unpassivated tetragonal W2N(001) slab with the β-Mo2N structure, ordered monolayer of the carboxylic acid C19H38O2 (R-COOH → RCOO* + ½ H2, R = octadecyl), 3.64 molecules per square nanometre, with 2 in the computational cell by BEEF-vdW on rev-vdW-DF2 geometries (remark: not checked against measurements) => φ (uncoated substrate) 4.18 eV
amorphous SiO2 after drying, with 1.4 free OH/nm² and exposed, strained Si centers, C atom (in C2H6Al; bonded to 3 H and Al; one of 2 alike) of the adsorbed product of the step O-H* + AlMe3 → O-AlMe2* + CH4, surface coverage 0.69 nm⁻² by HSE06 ΔSCF on r2SCAN+rVV10 geometries (remark: its lab check passed, but had no case like this; one small patch, and a learned potential made the glass; the surface is metastable, as it has a lower form; the product may have lower forms) => E_B(C 1s) (adsorbate-free surface E_vac = 0, calibrated to one experimental line) 288.70 eV